Formula	Space group	Case	Theory	Result
monoclinic NaCdI3	#12	on the lattice of AgCdI3	HSE06+D3(BJ)	lowest optical-branch frequency at the BZ center (negative for an imaginary mode) -35.18 cm-1
cubic KLiTa2O6	#225	-	optPBE-vdW	K0 193 GPa